r2SCAN+rVV10 gives PbSn3O8 (space group P2/m) a computed E$_g$ of 0.9 eV.

r2SCAN meta-GGA gives Li8Sr8Mg2Ga8Al13SiN31 (space group P1) a formation energy from the elements of -1.1 eV/atom.

r2SCAN meta-GGA gives Ti$_4$Au$_4$C$_3$ (space group P-6m2) a shear modulus G of 74 GPa and a Young's modulus of 195 GPa.

DFT (PBEsol) gives the Y$_2$Pd$_6$B(10-11) surface (space group R-3m) a work function Φ of 4.5 eV.

HSE06 hybrid DFT predicts that Rb2AgSbO4 (space group P4/mmm) has a computed minimum direct band gap of 1.94 eV and a computed E$_{gap}$ with SO coupling of 1.27 eV.

r2SCAN meta-GGA gives the Zr$_3$Pt$_2$CuInSn$_2$(130) surface (space group Imm2) a surface energy of 1.9 J m-2.

r2SCAN+rVV10 predicts that Mg4Al6Te13 (space group I-43m) has a computed E$_g$ of 1.7 eV.

r2SCAN+rVV10 gives Li$_2$HgCl$_4$ (space group Imma) an electron density-of-states effective mass of 0.44 m_0, a m*$_{DOS}$,h of 1.66 m_0, a minimum energy separation to the next conduction band for states near the CBM of 0.30 eV, an electron effective mass in the lightest direction of 0.45 m_0, a largest principal value of the conduction-band effective mass tensor of 0.46 m_0 and an absolute CBM offset between spin channels of 0.00 eV.